DFT results

| Formula | Case | Method | Remark | Surface reaction energy ΔE, each adsorbate in its own cell [eV] |
|---|---|---|---|---|
| reaction Rh(acac)(cod)* + H* → Rh(cod)* + Hacac* on Rh(100) | Hacac: acetylacetone (enol), acac: acetylacetonate, cod: 1,5-cyclooctadiene | RPBE//rev-vdW-DF2 | this method puts whole depositions too far uphill | -0.85 |